Computed values

Calculations on the reaction O-H* + MoOF4 → O-MoF4(OH)* on amorphous SiO2 with 4.1 OH per nm² (1.45 nm² cell, gas at 10 Pa) with transition-state theory on HSE06-D3(BJ)//r2SCAN+rVV10 (remark: r2SCAN+rVV10 missed its lab check on sticking probabilities; one patch of a glass that a learned potential made; the product can fall back, so it assumes a further step that takes 1 s; the slab has a lower form; with estimated vibrations) yield a log10 of the net turnover frequency in s⁻¹ at 150 °C, neglecting competing reactions of -11.3, a log10 of the net turnover frequency in s⁻¹ at 250 °C, neglecting competing reactions of -11.8, a log10 of the net turnover frequency in s⁻¹ at 350 °C, neglecting competing reactions of -12.2 and a log10 of the net turnover frequency in s⁻¹ at 450 °C, neglecting competing reactions of -12.4.

With PBEsol ΔSCF on r2SCAN+rVV10 geometries, we obtain for a W atom (bonded to 6 F, and to Ru of the surface) of intact adsorbed WF6 on bare Ru(0001) (coverage 0.99 per nm²) (remark: its lab check passed, but had no case like this; its calibration, in a metal, may not carry over; less sure for a transition metal in a compound) a W 4f7/2 core-level binding energy relative to EF (calibrated against one experimental peak) of 33.87 eV.

Calculations on the reaction H* + H* → H2(g) (recombinative desorption; both atoms leave one Ge atom) with both atoms from the first of two neighbouring top atoms that aren't dimerised (GeH-H and GeH-H) on H-covered Si(001)-2×1, with its top two layers of Ge (surface supercell of 2.36 nm²) with transition-state theory on HSE06-D3(BJ)//r2SCAN+rVV10 (remark: r2SCAN+rVV10 missed its lab check on barriers) yield a log₁₀ of the first-order rate constant for barrier crossing at 400 °C, in s⁻¹ of 1.2, a log₁₀ of the first-order rate constant for barrier crossing at 600 °C, in s⁻¹ of 4.1, a log₁₀ of the first-order rate constant for barrier crossing at 800 °C, in s⁻¹ of 5.9 and a log₁₀ of the first-order rate constant for barrier crossing at 1000 °C, in s⁻¹ of 7.2.

Calculations on the gas-phase dissociative electron attachment e⁻ + Si(OH)3(OMe) → Si(OH)2(OMe) + OH⁻ with PBE0-D3(BJ)//ωB97X-D3(BJ) (remark: not checked against measurements) yield a thermochemical reaction threshold ΔE(0 K) of 4.05 eV.

Calculations on Al_Sc-V_Sc pair in intermetallic ScAl [No. 221] with r²SCAN (remark: not checked against measurements) yield a migration activation volume of 11.0 Å^3, a ν0 (Vineyard) of 5.6 THz and a magnitude of the imaginary frequency at the saddle point of 2.5 THz.

Calculations on a Zn atom (bonded to 3 O; to 4 O without the defect; 1.75 Å from the defect) at an O vacancy (charge 0; the missing O was bonded to 1 In and 2 Zn; nearest metals Zn at 1.6 Å, Zn at 1.7 Å, In at 1.9 Å, Zn at 3.0 Å and Zn at 3.0 Å) in amorphous phase of In-Ga-Zn-O with 1:3:6 cation stoichiometry with r²SCAN (remark: such values missed their lab check; a learned potential made the glass; the sign means little, as η is near 1) yield a C_Q (e²qQ/h) of ⁶⁷Zn of 14.2 MHz and an asymmetry parameter of the nuclear quadrupole interaction of 0.97.

Calculations on a Zn atom (neighbours O at 2.04, 2.09, 2.11, 2.12 and 2.17 Å; H at 1.75 Å; nearest metal In at 3.00 Å; 1.75 Å from the defect) at interstitial H (charge 0; as H on metal; nearest metals Zn at 1.7 Å, Zn at 2.3 Å, In at 2.7 Å, Ga at 2.7 Å and Zn at 3.0 Å) in amorphous In-Ga-Zn oxide (In:Ga:Zn = 1:1:2) with HSE06 on r2SCAN geometries (remark: a learned potential made the glass; this form is never the stable one in HSE06) yield a l = 0 component of the spin population in the atom's PAW augmentation sphere of -0.005 electrons, an atomic p spin population (PAW sphere) of 0.012 electrons and a local d spin magnetization in the PAW sphere of 0.052 electrons.

Calculations on TaCl5 on the bare cobalt (0001) surface (non-dissociative adsorption, θ = 1.19 nm⁻²) with vdW-DF2 yield a shortest Ta-Co bond length between adsorbate and surface of 2.51 Å.

Calculations on Na-Ga co-doped wurtzite ZnO with 25% Na and 25% Ga on the cation sites (zero stress, one Zn24Na12Ga12O48 special quasirandom structure (SQS)) with r²SCAN (remark: not checked against measurements) yield a cell length a of 3.311 Å and a c-axis length of 5.249 Å.

With r2SCAN+rVV10, we obtain for a free-standing (001) film of 2 cation layers cut from tetragonal (P42/nmc) Hf0.5Zr0.5O2 (indexed on a 3.6 × 3.6 × 5.2 Å cell, Hf and Zr in alternate planes, bare, held to its symmetry) (remark: not checked against measurements; keeps its phase only while its symmetry is held) a mean effective coordination number CN_eff for cation plane 1 from the top surface and its counterpart from the bottom surface of 4.5.

Calculations on a Si dangling bond (backed by two O and one Si) with P in place of the Si near the interface of SiO2 on Si(110) (in the amorphous SiO2, 1.4 Å away from interface 1) with HSE (remark: one site in one model) yield a net spin moment, q = 0 of 0.00 μ_B, a nearest-neighbor distance of the P atom, to O, charge state 0 of 1.611 Å and a partial charge of the phosphorus atom from intrinsic atomic orbitals, charge state 0 of 0.93 e.

With harmonic transition-state theory on rev-vdW-DF2, we obtain for the dissociation of cyclo[CH(O)CH2CH2CHCHCH2CH2CH]* into COD* and O* on the Ir(211) surface (cod: 1,5-cyclooctadiene) (remark: this method missed its lab check on barriers) a base-10 logarithm of the forward reaction rate constant in s⁻¹ at 200 °C of 3.2, a base-10 logarithm of the forward reaction rate constant in s⁻¹ at 300 °C of 5.1, a base-10 logarithm of the forward reaction rate constant in s⁻¹ at 400 °C of 6.4 and a log10 of the reverse rate constant in s⁻¹ at 300 °C, per site at unit coverages of -3.8.

With rev-vdW-DF2//r2SCAN+rVV10, we obtain for the etch step *Ga + *OH + HF(g) + HF(g) → *Ga-F + HF(g) + H2O(g) (HF turning OH into H2O, with a second HF as the proton's relay) on GaN(10-10) with all top-layer Ga and N atoms singly terminated by OH and H, respectively (in-plane cell area of 0.99 nm²) (remark: not checked against measurements) a net energy change from isolated reactants to isolated products of -0.22 eV, an energy of the adsorbed products relative to the separated reactants of -1.28 eV and a ΔE for desorbing both volatile reaction products of 1.06 eV.

With HISS + transition-state theory with r2SCAN prefactors, we obtain for an O vacancy in amorphous InGaZnO4 of low density (4.75 g/cm³) (remark: a learned potential made the glass; not checked against measurements) a standard deviation over samples of the activation energy of the defect's diffusivity at charge +2, 100 to 400 °C of 0.21 eV.

With transition-state theory on optB88-vdW//r2SCAN+rVV10, we obtain for HfCl4 adsorbed on a full inhibitor layer of acetylacetone (enol) (bound by Hacac → C5H7O2* + H*; 2.6 per nm²), less one molecule per cell, on clean C54-TiSi2(001) (supercell area of 1.57 nm²) (remark: not checked against measurements; the slab has a lower form; with estimated vibrations) an Ea(molecular desorption, 250 °C) in the Arrhenius rate law of 2.82 eV, a log10 k_des (k_des in s⁻¹) for desorption of the intact molecule at 150 °C of -15.9, a log10 k_des (k_des in s⁻¹) for desorption of the intact molecule at 250 °C of -9.5 and a log10 k_des (k_des in s⁻¹) for desorption of the intact molecule at 350 °C of -5.2.

With r2SCAN ΔSCF on r2SCAN+rVV10 geometries, we obtain for a Zr atom (in C8H24N4Zr; bonded to 4 N, and to Cl of the surface) of reacted Zr(NMe2)4 (split into C6H18ClN3Zr (with Cl from the slab, with no bond to the surface) and C2H6N (on Si)) on (2×1)-reconstructed Si(100) surface with each dimer atom capped by one Cl (surface coverage 0.85 nm⁻²) (remark: not checked against measurements; other products may be lower; less sure for a transition metal in a compound) a core-level Zr 3d5/2 binding-energy shift (relative to Zr bonded to 4 N in gaseous Zr(NMe2)4) of 0.54 eV, an initial-state part of the Zr 3d5/2 shift (relative to Zr bonded to 4 N in gaseous Zr(NMe2)4) of 1.67 eV and a final-state (screening) part of the Zr 3d5/2 shift (relative to Zr bonded to 4 N in gaseous Zr(NMe2)4) of -1.13 eV.

Calculations on an interstitial Pd atom (Pd(i)) in m-HfO2 with HSE (remark: a lower state may be missing; less sure for a partly filled d or f shell; a charge may not be stable; the host's gap may be too narrow; this method missed its lab check) yield a (2+/+) thermodynamic transition level above the valence band edge of 2.94 eV, a (2+/+) thermodynamic transition level below the conduction band edge of 2.75 eV, a (+/0) thermodynamic transition level above the valence band edge of 3.15 eV and a (+/0) thermodynamic transition level below the conduction band edge of 2.53 eV.

Calculations on Si vacancy in ZrSi [Cmcm] with r2SCAN + defect scattering theory (remark: not checked against measurements; may not be converged with the cell's size) yield a direction-averaged residual resistivity per atomic percent in the dilute limit of 36.6 μΩ cm per at.%, a specific residual resistivity along the a axis (dilute limit) of 42.7 μΩ cm per at.%, a Δρ0,b/c in the dilute limit of 34.4 μΩ cm per at.% and a Δρ0,c per at.% in the dilute limit of 32.8 μΩ cm per at.%.

Calculations on the reaction Ru(chd)* → Ru* + chd* on Al-terminated RuAl(100) precovered with 9.3 Al per nm² (1.07 nm² cell, chd: 1,3-cyclohexadiene) with RPBE//rev-vdW-DF2 (remark: only an estimate, as no saddle converged) yield an activation energy (Ea) relative to the adsorbed reactant state of 1.78 eV and an ETS − E(separately adsorbed products) of 0.88 eV.

Calculations on *NbI5 + *SiH3 → *NbI4 + *SiH3I on Si-terminated NbSi2(10-12) with r2SCAN+rVV10//rev-vdW-DF2 (remark: this method puts whole depositions too far uphill; the surface itself rearranges) yield an energy change of the surface reaction, each species adsorbed on its own of -0.31 eV.

Calculations on AlMe2Cl adsorbed on amorphous Si3N4 with 4.3 NH2 and 4.3 NH per nm² (coverage 0.86 per nm², intact) with rev-vdW-DF2//r2SCAN+rVV10 (remark: not checked against measurements; one small patch, and a learned potential made the glass; the surface is metastable, as it has a lower form) yield a binding energy relative to ½ (Me2AlCl)2 in the gas phase (negative = more stable than the free molecule) of -1.17 eV.

With r2SCAN+rVV10, we obtain for Si2Cl6 on unpassivated CoSi2(111), Si-Co-Si trilayer-terminated (coverage 0.91 per nm², reacted: split into Si2Cl5 (on Co) and Cl (on Co and Si), 1 Si-Cl bond opened) (remark: not checked against measurements; other products may be lower) an adsorption energy with surface reaction, referenced to the gas-phase molecule (exothermic negative) of -1.59 eV.

Calculations on the reaction of NH2OH, via its O atom, with the SiO2 cluster model Si(OSiH3)(OH)2-OSiH3 that breaks the Si–O bond in aqueous solution (with 3 extra explicit water molecules and 1 M etchant, via an associative route) with PBE0-D3(BJ)/SMD//B3LYP-D4 (remark: this method missed its lab check) yield a G_rel of the reactant complex (RC) at 25 °C, with the infinitely separated reactants set to zero of 14.0 kJ/mol, a Gibbs free energy change at 25 °C from the separated reactants to transition state 1 (Si-O bond-forming step) of 45.4 kJ/mol, a free energy of the adduct intermediate relative to the isolated reactants at 25 °C of 39.0 kJ/mol, a Gibbs free energy of TS2 (Si–O bond cleavage) relative to the separated reactants at 25 °C of 88.1 kJ/mol and a ΔGPC relative to isolated reactants (T = 25 °C) of 38.5 kJ/mol.

Calculations on a Sb dopant on an As site (Sb(As)) in zinc blende AlAs [No. 216] (uncharged) with PBEsol (partly with r2SCAN force constants) + T-matrix and Boltzmann transport (remark: the same calculation in r2SCAN missed its lab check) yield a defect density required to reduce the lattice thermal conductivity by 10% at 300 K of 1.1e+19 cm⁻³ and a defect density required to reduce the lattice thermal conductivity by 50% at 300 K of 1.8e+20 cm⁻³.

With HSE, we obtain for substitutional N on the O site in amorphous In-Ga-O (In:Ga = 2:1) (mean across 3 sites, local environment of the replaced O: 1 × In + 2 × Ga) (remark: a learned potential made the glass; not checked against measurements, and a related check on crystals missed; a single hole may be bound too weakly) a correlation energy U including structural relaxation of -0.54 eV.

Calculations on SiH(CH3)3 adsorbed on Ni(111) with rev-vdW-DF2 yield a C–Si bond length in the adsorbate of 1.88 Å and a Si–H bond length in the adsorbate of 1.50 Å.

Calculations on gaseous SiF3(OPh) (name: trifluoro(phenoxy)silane) with r2SCAN-D4//ωB97X-D3(BJ) (remark: not checked against measurements; the ion is at best metastable) yield an adiabatic electron affinity Eea of -0.10 eV and a vertical photodetachment energy of the anion of 2.39 eV.

With r2SCAN+rVV10, we obtain for the reaction [C2H3O2]* + Hf(MeCp)2Me(OMe) → Me* + [C2H3O2]Hf(MeCp)2(OMe)* (Hf(MeCp)2Me(OMe) = methoxo(methyl)bis(methylcyclopentadienyl)hafnium) at a full inhibitor layer of acetic acid (bound by AcOH → C2H3O2* + ½ H2; 6.7 per nm²) on bare (111) face of copper (supercell area of 1.48 nm²) (remark: an unconfirmed saddle) a reacting Hf···O separation at the transition state of 2.21 Å, a reacting Hf···C separation at the transition state of 2.53 Å and a reacting C···Cu separation at the transition state of 2.26 Å.

Calculations on gaseous MoO(SiF3)F3 with ωB97X-D3(BJ) yield an electric dipole magnitude of 1.02 D.

With TASK on r2SCAN+rVV10 geometries, we obtain for a ferroelectric o-phase (Pca21) Hf0.5Zr0.5O2 (111) layer between two grounded Ru (0001) contacts (6 cation planes thick, ordered alloy, hcp Ru strained to fit the film, abrupt single-domain model, polarization counted from cubic fluorite, with 1 O added for each outermost cation at its top interface, at the bottom electrode) (remark: the same calculation in r2SCAN+rVV10 missed its lab check; includes any change in the interface's bonding) a switching-induced shift of the electron injection barrier (P away from minus toward the electrode) of -0.18 eV.

With rev-vdW-DF2, we obtain for CF3CO adsorbed on Rh(111) a minimum adsorbate–surface O–Rh distance of 2.05 Å, a minimum adsorbate–surface C–Rh distance of 2.09 Å, an O–C bond length in the adsorbate of 1.30 Å, a carbon–carbon bond length in the adsorbate of 1.54 Å and a max. C-F bond length (adsorbate) of 1.36 Å.

Calculations on Tl_Al at the (111) intrinsic stacking fault in aluminum phosphide AlP [No. 216] (charge state 0) with r2SCAN (VASP) yield a Q_Bader(Tl), site nearest the fault plane of 0.5 e, a minimum Tl–P separation for the site nearest the fault plane of 2.554 Å, an off-site shift Δr(Tl) at the site closest to the fault of 0.03 Å, a net atomic charge of Tl from Bader analysis, far from the fault of 0.5 e, a d_min(Tl–P) far from the fault of 2.556 Å and an off-site shift Δr(Tl) at a site remote from the fault of 0.00 Å.